{"compound": "YRu2Zn20", "space_group": "Fd-3m", "system": "(100) surface, ending in 4 Zn over Zn", "method": "r2SCAN meta-GGA", "work function φ [eV]": 4.26}
{"compound": "SrRuIrAs2", "space_group": "I-4m2", "system": "(101) surface, ending in As over Ru", "method": "r2SCAN meta-GGA", "work function φ [eV]": 4.33}